Simulation summary

With a mean-field microkinetic model on rev-vdW-DF2 (worse than guessing on published processes), we obtain for Co(Me-amd)2/SiH4/H2 thermal ALD of CoSi2 on Co/Si-terminated CoSi2(110) (doses: 10 Pa for 2 s then 100 Pa for 10 s then 100 Pa for 10 s, with 5 s purges, Me-amd: N,N'-dimethylacetamidinate) (remark: this model missed its lab check; the model has no sink for the precursor's carbon, so any that stays limits growth; self-limited growth, with solid Si3N4 favoured) a net growth per cycle of cobalt at a deposition temperature of 200 °C of 0.39 atoms/nm² and a net growth per cycle of silicon at a deposition temperature of 200 °C of 0.79 atoms/nm².